Computed values

| crystal | symmetry | case | method | electron affinity (EA) [eV] |
|---|---|---|---|---|
| potassium cyanide (KCN) | Pmmn, No. 59 | (001) surface plane, 10.5-Å-thick slab | r²SCAN | 1.5 |